At the r²SCAN+rVV10 level, C6H6O2S (P21/c) shows a formation energy of -0.23 eV/atom.
At the r2SCAN level, SnPd9Ge2 (P4/mmm) shows a formation energy of -0.40 eV/atom.
At the r²SCAN+rVV10 level, C13H16ClN5O3PtS (P-1) shows a formation energy of -0.15 eV/atom.
According to r2SCAN, Zn4SiS6 (Cc) has a formation energy of -0.85 eV/atom.
At the r2SCAN level, V2NaAsO8 (C2/m) shows a formation energy of -2.12 eV/atom.
According to r2SCAN, AgPd2Mg2Sc5 (P4/mbm) has a formation energy of -0.42 eV/atom.
At the r2SCAN level, AuCo2Zr6 (Immm) shows a formation energy of -0.24 eV/atom.
At the r²SCAN+rVV10 level, orthorhombic NH3BH3 shows a formation energy of -0.31 eV/atom.
At the r2SCAN level, MoLuO4Br (P-1) shows a formation energy of -2.60 eV/atom.
According to r²SCAN+rVV10, LiCsCl2 (P4/nmm) has a formation energy of -2.23 eV/atom.
At the r2SCAN level, Sr11C2N10 (P42/mnm) shows a formation energy of -0.81 eV/atom.
At the r2SCAN level, CuRh9Ni2 (P4/mmm) shows a formation energy of 0.04 eV/atom.